DFT results

According to GGA-PBEsol, a (100)-oriented CHf4N surface (space group #65) (d_slab = 11.3 Å) has an average nearest-neighbor distance of 2.214 angstrom, a geometric slab thickness excluding atomic radii of 10.24 angstrom and a shortest interatomic distance of 2.161 angstrom. At the GGA-PBEsol level, a (001)-oriented GeSiTi surface (space group #15) (d_slab = 8.6 Å) shows an average nearest-neighbor distance of 2.532 angstrom, a geometric slab thickness excluding atomic radii of 6.830 angstrom and a shortest interatomic distance of 2.447 angstrom. According to GGA-PBE, a (001)-oriented AgCl2Cs surface (space group #63) (d_slab = 8.7 Å) has an average nearest-neighbor distance of 2.810 angstrom, a geometric slab thickness excluding atomic radii of 6.165 angstrom and a shortest interatomic distance of 2.527 angstrom. At the GGA-PBEsol level, a (110)-oriented Se4SnTi surface (space group #74) (d_slab = 5.2 Å) shows an average nearest-neighbor distance of 2.483 angstrom, a geometric slab thickness excluding atomic radii of 3.577 angstrom and a shortest interatomic distance of 2.388 angstrom. At the r²SCAN level, a (110)-oriented rock-salt stannous selenide surface (space group #225) (d_slab = 10.5 Å) shows an average nearest-neighbor distance of 2.876 angstrom, a geometric slab thickness excluding atomic radii of 8.275 angstrom and a shortest interatomic distance of 2.838 angstrom. At the GGA-PBEsol level, a (11-20)-oriented ordered Hg0.5Zn0.5S surface (space group #160) (d_slab = 4.0 Å) shows an average nearest-neighbor distance of 2.305 angstrom, a geometric slab thickness excluding atomic radii of 2.574 angstrom and a shortest interatomic distance of 2.242 angstrom. According to GGA-PBE, a (11-20)-oriented CGeSi surface (space group #156) (d_slab = 5.0 Å) has an average nearest-neighbor distance of 1.852 angstrom, a geometric slab thickness excluding atomic radii of 4.312 angstrom and a shortest interatomic distance of 1.487 angstrom. At the GGA-PBEsol level, the (100) surface of Fe2Co5 (space group C2/m) (12.2 Å film) shows an average nearest-neighbor distance of 2.395 angstrom, a geometric slab thickness excluding atomic radii of 11.37 angstrom and a shortest interatomic distance of 2.329 angstrom. At the GGA-PBE level, a (10-10)-oriented NaNbS2 surface (space group #194) (d_slab = 14.8 Å) shows an average nearest-neighbor distance of 2.555 angstrom, a geometric slab thickness excluding atomic radii of 13.82 angstrom and a shortest interatomic distance of 2.448 angstrom. According to r²SCAN, a (010)-oriented Rh2O3(II)-type diindium trioxide surface (d_slab = 11.0 Å) has an average nearest-neighbor distance of 2.111 angstrom, a geometric slab thickness excluding atomic radii of 10.48 angstrom and a shortest interatomic distance of 2.012 angstrom. At the GGA-PBEsol level, the (100) surface of Mg3RuC4 (space group Immm) (5.1 Å film) shows an average nearest-neighbor distance of 1.786 angstrom, a geometric slab thickness excluding atomic radii of 3.610 angstrom and a shortest interatomic distance of 1.297 angstrom. At the GGA-PBE level, a (100)-oriented AlAsGa2Sb2 surface (space group #44) (d_slab = 6.4 Å) shows an average nearest-neighbor distance of 2.590 angstrom, a geometric slab thickness excluding atomic radii of 4.937 angstrom and a shortest interatomic distance of 2.472 angstrom.